Computed values

| compound | system | functional | remark | net spin on the atom (in its Voronoi cell) [electrons] |
|---|---|---|---|---|
| Si (elemental silicon) | complex formed by substitutional sulfur and a monovacancy, charge -1, spin 1/2, about Cs symmetry, nucleus: Si with 3 Si at 2.36 to 2.43 Å, with the most spin, mean of 2 alike | r2SCAN on HSE06 geometries | sensitive to the k-mesh | 0.239 |
| 4H-carborundum | boron interstitial, 4H polytype, charge 0, spin 1/2, about Cs symmetry, nucleus: C with 4 Si at 1.84 to 1.91 Å, 2.63 Å from the atom with the most spin, mean of 2 alike | r2SCAN on HSE06 geometries | this charge is never the stable one | 0.029 |